Simulation summary

single Ag adatom on a free-standing pristine InSe monolayer by RPBE on r2SCAN+rVV10 geometries (remark: not checked against measurements) -> penetration barrier through the sheet from the landing site 1.20 eV
Mg in place of Al paired with Hf in place of Al at the 180° domain wall on (11-20) in wurtzite AlN, the armchair inversion boundary, charge 0, defect at (0.333, 0.667, 0) and (-0.333, 0.333, -0.5) of the non-polar parent's cell, one defect per 107 Å² of wall, wall moving held flat by r2SCAN on r2SCAN+rVV10 geometries (remark: not checked against measurements) -> overall energy barrier for the domain wall to pass the defect, easier direction 2.083 eV, overall activation energy for the domain wall to cross the defect, harder direction 2.125 eV, barrier to domain-wall motion in the defect-free reference, same wall area 2.048 eV
hydroxylated α-Al2O3(0001) surface with 15.3 bridging OH groups per nm², band of the O-H stretch of hydrogen-bonded OH bonded to two Al (one mode per cell) at the reacting site before the step O-H* + MoF6 → O-MoF5* + HF, 1.4 nm² surface cell by rev-vdW-DF2 (remark: such values missed their lab check in r2SCAN+rVV10) -> harmonic vibrational wavenumber ν̃ 3429 cm⁻¹
4H-CSi, C-site Be (Be_C), most stable configuration of each charge state by HSE06 hybrid DFT (remark: not checked against measurements) -> relaxation volume in charge state -1 with the Fermi level at the valence band maximum 9.8 Å^3, relaxation volume for q = -1, EF at the CBM 9.4 Å^3, dΔE_f/dε for (001) in-plane biaxial strain (positive in tension), q = -1, εF = 0 at the VBM -173 meV/%, strain derivative of the defect formation energy for uniaxial stress along [100] (tensile strain positive), charge state -1, EF at the VBM, minimum over defect orientations -101 meV/%, upper limit over orientations of the formation energy vs. tensile strain slope, uniaxial stress along [100], charge -1, Fermi energy at the valence band edge -3 meV/%